Calculated properties

crystal  space group  system  functional  remark  result  experiment
Mn1 Nd1 O1 Sb1  No. 129  -  r2SCAN  4f moments left out  magnetic moment per atom 0.00 μB per atom  -
Al2 Fe1 Ge1  No. 51  -  r2SCAN  -  atomic volume 15.5 Å³/atom  -
Sn3O5Te  P21  -  r2SCAN+rVV10  -  ρ_calc 6.43 g cm⁻³; energy relative to the most stable decomposition products 42 meV per atom; cohesive energy 4.63 eV atom⁻¹; total density of states (TDOS) at EF 0.08 per eV per atom  -
Ga2Si2O7  P-1  -  r2SCAN  -  formation enthalpy -2.56 eV atom⁻¹  -
Au1 Hg1 Te2  No. 166  -  r2SCAN+rVV10  -  relative total energy ΔE of the chalcopyrite structure 28 meV per atom  -
Au1 F12 Na4 Ni3  No. 14  -  r2SCAN  -  site magnetic moment (max.) 1.67 μ_B; net magnetization 0.00 T; energy by which FM order is favored over the best competing order -31 meV per magnetic atom  -
Ni3 Pd5  No. 123  double counting: fixed, bands: r2scan, kelvin: 600  r2SCAN+DMFT at 600 K with a fixed double counting, paramagnetic  -  band gap of the paramagnetic state from DMFT 0.0 eV; largest long-time local moment (z component, paramagnetic DMFT) 0.63 μ_B; largest instantaneous local magnetic moment along one axis from DMFT 1.06 μ_B  -
Ag1 Ga2 O6 Zr1  No. 14  -  r2SCAN  -  formation enthalpy -2.12 eV atom⁻¹  -
Ge1 Mn3 Zr2  No. 194  double counting: fixed, kelvin: 600  r2SCAN+DMFT at 600 K with a fixed double counting  -  share of the density of states projected onto magnetic ions at the poorer gap edge in dynamical mean-field theory (0 if there is no gap or a wide band sets it) 0.00 %  -
O1 Se1  No. 42  -  r2SCAN+rVV10  -  magnetic moment per atom 0.00 μB per atom  -
F1 O1 V1  No. 2  -  r2SCAN+U  -  modulus of rigidity (G) 80 GPa; elastic modulus 208 GPa  -
B1 Co6  No. 63  -  r2SCAN  -  ρ_calc 8.59 g cm⁻³; energy relative to the most stable decomposition products 20 meV per atom; cohesive energy 5.00 eV atom⁻¹; total density of states (TDOS) at EF 0.76 per eV per atom  -
Rh1 Sb1 Sc2  No. 225  -  r2SCAN  -  magnetic moment per atom 0.00 μB per atom  -
I1 O7 Sc1 Se1  No. 1  -  r2SCAN  -  atomic volume 16.4 Å³/atom  -
Nb2 O6 Ti1  No. 136  -  HSE06 with spin-orbit coupling  -  minimum direct gap minus fundamental gap from HSE06 with spin-orbit coupling 0.00 eV; HSE06 energy gap without minus with spin-orbit interaction 0.02 eV  -
ZrO2  I4/mmm  -  r2SCAN  -  computed band gap Eg 3.30 eV  ZrO2 (phase not stated): band gap 5.7 eV (approximate)